First-principles data

When Mg3Zr2TiPd6 (Immm) is calculated with DFT (r2SCAN), the cell volume per atom is 16.7 Å³ per atom.

When GaAl2P2Sb (I-4m2) (+3% biaxial strain in the (001) plane) is calculated with DFT (PBEsol), the cell volume per atom is 23.7 Å³ per atom.

When Li2InBS4 (I-4) is calculated with MACE-MPA-0+D3(BJ) (machine-learned potential), the cell volume per atom is 18.4 Å³ per atom.

We ran DFT (PBEsol) on MoAu2 (Fd-3m) and found that its cell volume per atom is 17.1 Å³ per atom.